{"formula": "α-cristobalite SiO₂", "sg": "#92", "xc": "PBE+D3(BJ)", "remark": "doubtful: it includes the strain energy of another functional's geometry", "relative energy E_rel (reference: C2/c structure) [meV per atom]": 6.71}